Calculations on Zr3PtCu2Al3 (10-10) [P-62m] (17.0 Å thick film) with r2SCAN+SOC yield a DOS within ~0.2 eV of E_F of 0.559 states/eV per atom.

With MS-B86bl, we obtain for a (100) film of Ta2WTiC4 (about 9 Å thick, with V for the outermost Ti) a DOS within ~0.2 eV of E_F of 0.411 states/eV per atom.

Calculations on Co7Ga3 [C2/m] with hybrid DFT (HSE06) yield a DOS within ~0.2 eV of E_F of 0.237 states/eV per atom, a DOS spin polarization near E_F of -4.04 % and a maximum local spin moment of 2.247 μ_B.

With optB88-vdW, we obtain for Co2AgCu2Al5 [Cm] a DOS within ~0.2 eV of E_F of 0.396 states/eV per atom.

With DFT (PBEsol), we obtain for a (110) film of TaPd2Zn (about 8 Å thick, with Rh for the outermost Pd) a DOS within ~0.2 eV of E_F of 0.758 states/eV per atom.

With DFT (r2SCAN), we obtain for the (100) surface of Ru3RhAl4 [I4/mmm] (4.2 Å film) a DOS within ~0.2 eV of E_F of 1.037 states/eV per atom.

Calculations on SrCa2Pd2 (100) [P4/mbm] (11.8 Å thick film) with WC (remark: doubtful) yield a DOS within ~0.2 eV of E_F of 0.367 states/eV per atom.

With DFT (PBEsol), we obtain for Au3Ag2In (100) [Pmmn] (7.2 Å thick film) (remark: doubtful) a DOS within ~0.2 eV of E_F of 0.338 states/eV per atom.

With hybrid DFT (HSE06), we obtain for Sc4IrCu2Zn (10-10) [R-3m] (5.3 Å thick film) a DOS within ~0.2 eV of E_F of 0.609 states/eV per atom.

With DFT (PBEsol), we obtain for Ti2Se3 [P21/m] a DOS within ~0.2 eV of E_F of 0.647 states/eV per atom, a Hill-averaged shear modulus G_H of 39.72 GPa, a VRH-averaged elastic modulus E of 99.54 GPa, a Poisson's ratio (Voigt–Reuss–Hill average) of 0.253, an aggregate compressional wave velocity V_P of 4.598 km/s and a S-wave velocity of the polycrystalline material of 2.643 km/s.

Calculations on Ta2Nb5 [R-3m] with DFT (r2SCAN) yield a DOS within ~0.2 eV of E_F of 1.353 states/eV per atom.

With r2SCAN+SOC, we obtain for iridium monosilicide [P21/c] a DOS within ~0.2 eV of E_F of 0.091 states/eV per atom.